DFT results

Within DFT-r2SCAN, an O atom (bonded to 3 In and 1 Zn; 2.79 Å from the defect) at interstitial H (charge -1; as a hydroxyl; nearest metals Ga at 2.5 Å, In at 2.6 Å, In at 2.8 Å, In at 2.8 Å and In at 3.1 Å) in low-density amorphous InGaZnO₄ (5.24 g/cm³) (remark: such values missed their lab check; a learned potential made the glass; metals trap two of the electrons, and in HSE06 such forms are almost never as stable as charge +1) is found to have a ¹⁷O quadrupolar coupling constant C_Q of 2.68 MHz and a ηQ of 0.44.